DFT results

Compound & Case & Theory & Ionization potential (IP) [eV] \\
\hline
PbSnCl$_{4}$ & ultrathin sheet, +1% uniaxial strain along a shortest lattice vector & PBEsol & 6.64 \\
WMoS$_{4}$ & ultrathin sheet, +1.5% biaxial strain in its plane & HSE06 & 6.32 \\
SnO & sheet & PBEsol & 5.54 \\
bismuth sulfide (Bi$_{2}$S$_{3}$) & ultrathin sheet, +6% uniaxial strain along a shortest lattice vector & LDA & 6.43 \\